According to DFT (PBEsol), YGeS (I4/mmm) has a C33 of 150.4 GPa, a C44 of 39.06 GPa, a Poisson's ratio νH in the Hill approximation of 0.239, an isotropic aggregate VP of 5.507 km s⁻¹, a transverse elastic wave velocity in the polycrystal of 3.225 km s⁻¹ and a θD from elastic constants of 390.7 K.
According to r2SCAN meta-GGA, Pb₅STe₂Se₂ (Imm2) (remark: doubtful) has an effective mass of electrons of 0.16 m_e.
At the HSE06 hybrid DFT level, SrAl₂H₂ (P-3m1) (remark: doubtful: it includes the strain energy of another functional's geometry) shows an E_f of -0.34 eV per atom.
At the MACE-MPA-0 (machine-learned potential) level, Ta₃Ni₄(1 0 0) (I4/mmm) (t_film = 7.8 Å) shows a γ_surf of 2.54 J/m^2.